Computed values

According to r2SCAN meta-GGA, a neutral O vacancy in Ba2LaTaO6 in R-3 (30-atom cell) has an avg. 1NN radial relaxation around the defect (+ outward, − inward) of 0.011 angstrom and a maximum atomic displacement in the host lattice of 0.143 angstrom. According to DFT (PBE), TiHfS₄ in No. 7 (remark: doubtful) has an average electron effective mass of 2.79 m_e. At the r2SCAN meta-GGA level, Li2O in R-3m (under +2% of biaxial strain in the (111) plane) shows a calculated largest gap near EF of 5.606 eV and a calculated gap between the highest occupied and lowest unoccupied levels of 5.606 eV. In experiments on unstrained Li2O (Fm-3m), the band gap is 8.0 eV (single crystal). At the rev-vdW-DF2 level, a Nb substitutional on W (Nb_W) in MoWSeTe₃ in No. 156 (substitution level 1/4) shows a ΔE_sub of -1.01 eV. According to PET-OMat-S+D3(BJ) (machine-learned potential), Sn₂Ni₂ZrHf in No. 160 has a G_VRH of 79.48 GPa, a VRH Young's modulus of 199.5 GPa, an elastic constant C11 of 237.8 GPa, an elastic constant C12 of 80.34 GPa, an elastic constant C13 of 89.19 GPa and an elastic constant C33 of 228.5 GPa. According to DFT-LDA, PdAuSn8 in C222 (remark: doubtful: it includes the strain energy of another functional's geometry) has a ΔHf of -0.20 eV/atom. According to PET-MAD-S 1.6 (machine-learned potential), a Bi substitutional on S (Bi_S) in PbCaS₂ in No. 166 (substitution level 1/14) has a ΔE_sub of 3.42 eV. At the PBE+D3(BJ) level, a Cl substitutional on S (Cl_S) (site 1 of 4) in ZrW₃S₈ in No. 187 (substitution level 1/24) shows a ΔE_sub of 1.38 eV. According to r2SCAN meta-GGA, an As substitutional on S (As_S) (site 3 of 3) in Mo₂S₃Se in No. 156 (substitution level 1/12) (remark: doubtful: it includes the strain energy of another functional's geometry) has a ΔE_sub of 1.90 eV. At the vdW-DF level, MnBi2Se2Te2 in R3m shows a total magnetic moment per atom of 0.71 Bohr magnetons per atom. According to r2SCAN meta-GGA, a neutral H interstitial in NiP2O6 in P-31m (27-atom cell) (remark: not the ground state) has a net magnetic moment of the simulation cell (spin only) of 5 μ_B and a highest spin magnetic moment among all atomic sites of 1.534 μ_B. At the r2SCAN meta-GGA level, a Sn substitutional on Al (Sn_Al) (4-fold site) in Al₃Cs in No. 22 (substitution level 1/18) shows a lattice parameter along the a axis of 9.236 angstrom, a unit-cell edge length b of 9.289 angstrom, a c lattice constant of 15.82 angstrom, a mean distance between the dopant and its 4 nearest neighbours of 2.765 angstrom and a volume change per atom of 0.946 %. According to BLYP, the InScYN₃(112̄0) surface in No. 156 (slab thickness = 10.1 Å) (remark: doubtful: it includes the strain energy of another functional's geometry) has an E_surf of 1.64 J m⁻². According to r2SCAN meta-GGA, a N substitutional on O (N_O) (site 1 of 4) in hafnium titanate in No. 11 (substitution level 1/16) has a net magnetic moment of the simulation cell (spin only) of 1 μ_B and a highest spin magnetic moment among all atomic sites of 0.618 μ_B. According to DFT (PBEsol), MnMo in No. 65 has a lattice parameter along the a axis of 3.068 angstrom, a unit-cell edge length b of 4.237 angstrom, a c lattice constant of 4.064 angstrom, a mass density of 9.486 g cm⁻³, an avg. NN distance rNN of 2.546 angstrom and a shortest interatomic contact of 2.546 angstrom. According to DFT (PBE), a Sb substitutional on Zn (Sb_Zn) in ZnMgO₂ in No. 123 (biaxial ε∥ = +3% on (001), doping level 1/8) has a lattice parameter along the a axis of 3.131 angstrom, a c lattice constant of 4.332 angstrom, a mean distance between the dopant and its 6 nearest neighbours of 2.287 angstrom and a volume change per atom of 3.584 %.